Task: estimate the PBEsol result for Ga4Al3InAs6Sb2 in Cm.
Answer: E_form -0.25 eV per atom